Calculated properties

| Crystal | Case | Method | Remark | log10(k_obs/s⁻¹) under pseudo-first-order conditions, 100 Pa co-reactant, 200 °C | log10(k_obs/s⁻¹) under pseudo-first-order conditions, 100 Pa co-reactant, 300 °C | log10(k_obs/s⁻¹) under pseudo-first-order conditions, 100 Pa co-reactant, 400 °C |
|---|---|---|---|---|---|---|
| gas-phase reaction BEt3 + H2S → BEt2(SH) + C2H6 | - | transition-state theory on PBE0-D3(BJ) | not checked against measurements; the barrier from the reactants' complex may be much higher | -5.2 | -3.9 | -2.9 |
| gas-phase reaction MoO2I2 + SiH4 → MoO2HI + SiH3I | - | transition-state theory on r2SCAN-D4//PBE0-D3(BJ) | not checked against measurements | -9.4 | -7.2 | -5.7 |
| the gas-phase reaction Nb(OMe)5 + NH3 → Nb(NH2)(OMe)4 + MeOH | - | transition-state theory on r2SCAN-D4//PBE0-D3(BJ) | not checked against measurements; the saddle lies below the separated products; the barrier from the reactants' complex may be much higher | 0.7 | 0.9 | 1.0 |
| gas-phase reaction MoO2(iPr-amd)2 + NH3 → MoO2(NH2)(iPr-amd) + HiPr-amd | iPr-amd: N,N'-diisopropylacetamidinato | transition-state theory on PBE0-D3(BJ) | not checked against measurements; the barrier from the reactants' complex may be much higher | -5.3 | -4.1 | -3.2 |
| gas-phase reaction Ta(NtBu)(NEt2)3 + H2O → Ta(NtBu)(NEt2)2(OH) + HNEt2 | - | transition-state theory on ωB97M(2)//PBE0-D3(BJ) | not checked against measurements; the reactants first form a complex; the barrier from the reactants' complex may be much higher | 1.8 | 1.8 | 1.8 |
| gas-phase reaction SiMe3(NHSiMe3) + HF → SiMe3F + SiMe3(NH2) | - | transition-state theory on PBE0-D3(BJ) | not checked against measurements; the barrier from the reactants' complex may be much higher | -2.7 | -1.9 | -1.3 |
| gas-phase reaction Ir(hfac)(cod) + H2 → IrH(cod) + Hhfac | cod: 1,5-cyclooctadiene, hfac: hexafluoroacetylacetonato | transition-state theory on ωB97M-V//PBE0-D3(BJ) | not checked against measurements; the saddle lies below the separated products; oxidative addition wasn't searched | -11.5 | -7.5 | -4.7 |
| gas-phase reaction TiCp(NMe2)3 + H2 → TiCpH(NMe2)2 + HNMe2 | - | transition-state theory on CCSD(T)//PBE0-D3(BJ) | not checked against measurements | -11.1 | -8.6 | -6.9 |